Ti2IrCo2PtAl2 (P-4m2, No. 115)
functional: revTPSS
density of states within about 0.4 eV of the Fermi energy: 0.404 states/eV per atom
spin polarization near the Fermi level: 58.03 %
maximum local spin moment: 1.313 μB

Ca2La3Sn3 (P63/mcm), neutral H interstitial, 32-atom cell, from the pure elements
functional: r²SCAN
formation energy E_f: -0.99 eV

TiTa2Ru4Al (R-3m, No. 166)
functional: r2SCAN+SOC
density of states within about 0.2 eV of the Fermi energy: 0.423 states/eV per atom

Sc2MnFeCGe2(010) surface (Cm, No. 8), 7.3 Å thick film
functional: DFT-LDA
net magnetic moment μ: 0.30 μB/atom